First-principles data

compound; case; theory; remark; result
2-atom Ta cluster on the β-Si3N4(10-10) surface with NH2 and NH groups at 4.5 and 4.5 per nm², respectively; lowest form found, unreacted with the surface; r2SCAN+rVV10; "this method missed its lab check; may include a change of the surface itself; rests on an intact structure that is metastable against reacting with the surface"; "binding energy per atom relative to isolated adatoms (positive = bound) 1.55 eV; energy required to detach a single atom from the cluster onto the bare surface as an isolated adatom 3.10 eV; energy per atom above the bulk-metal reference 4.84 eV; Eb = (E_slab + n E_atom − E_cluster/slab)/n 3.46 eV"
magnesium cluster of 4 atoms on Ru(0001) precovered with a complete H layer in fcc threefold hollows; lowest form found, unreacted with the surface; r2SCAN+rVV10; this method missed its lab check; "binding energy per atom relative to isolated adatoms (positive = bound) 0.18 eV; energy required to detach a single atom from the cluster onto the bare surface as an isolated adatom -0.01 eV; energy per atom above the bulk-metal reference 0.01 eV; Eb = (E_slab + n E_atom − E_cluster/slab)/n 1.81 eV; energy to split into supported clusters of 2 and 2 atoms 0.35 eV"
cluster of 2 Fe atoms on freestanding single-layer MoS2 with one S vacancy per 16 top-layer S sites; lowest form found, unreacted with the surface; DFT (PBEsol); "the same calculation in r2SCAN+rVV10 missed its lab check; each separated part has a vacancy of its own; a cluster changed between flat and heaped in this method; its magnetic state differs between methods"; "binding energy per atom relative to isolated adatoms (positive = bound) -0.18 eV; energy required to detach a single atom from the cluster onto the bare surface as an isolated adatom -0.37 eV"
Mg_2 cluster on an h-BN monolayer; lowest form found, unreacted with the surface; rev-vdW-DF2; the same calculation in r2SCAN+rVV10 missed its lab check; "binding energy per atom relative to isolated adatoms (positive = bound) 0.03 eV; energy required to detach a single atom from the cluster onto the bare surface as an isolated adatom 0.06 eV; energy per atom above the bulk-metal reference 1.19 eV; Eb = (E_slab + n E_atom − E_cluster/slab)/n 0.18 eV"
a 6-atom In cluster on bare TaC(100); lowest form found, unreacted with the surface; DFT (PBEsol); "the same calculation in r2SCAN+rVV10 missed its lab check; a larger cell may hold a lower, longer shape"; "binding energy per atom relative to isolated adatoms (positive = bound) 0.34 eV; energy required to detach a single atom from the cluster onto the bare surface as an isolated adatom 0.36 eV; Eb = (E_slab + n E_atom − E_cluster/slab)/n 2.83 eV; energy to split into supported clusters of 4 and 2 atoms 0.07 eV; energy to split into supported clusters of 3 and 3 atoms 0.35 eV"
Sn cluster with 2 atoms on Pt(111); lowest form found, unreacted with the surface; DFT (PBEsol); the same calculation in r2SCAN+rVV10 missed its lab check; "binding energy per atom relative to isolated adatoms (positive = bound) -0.11 eV; energy required to detach a single atom from the cluster onto the bare surface as an isolated adatom -0.22 eV"
a 6-atom In cluster on bare InP(110); lowest form found, unreacted with the surface; DFT (PBEsol); "the same calculation in r2SCAN+rVV10 missed its lab check; the flat form isn't level"; "binding energy per atom relative to isolated adatoms (positive = bound) 0.41 eV; energy required to detach a single atom from the cluster onto the bare surface as an isolated adatom 0.67 eV; Eb = (E_slab + n E_atom − E_cluster/slab)/n 2.53 eV; energy to split into supported clusters of 4 and 2 atoms 0.84 eV; energy to split into supported clusters of 3 and 3 atoms 0.83 eV"
a 3-atom Mn cluster on Ti(0001); lowest form found, unreacted with the surface; DFT (PBEsol); "the same calculation in r2SCAN+rVV10 missed its lab check; includes a change of the slab's own moment; rests on an intact structure that is metastable against reacting with the surface; the program warned about an electronic state; the slab's magnetism may be an artefact; its magnetic state differs between methods"; "binding energy per atom relative to isolated adatoms (positive = bound) 0.27 eV; energy required to detach a single atom from the cluster onto the bare surface as an isolated adatom 0.60 eV"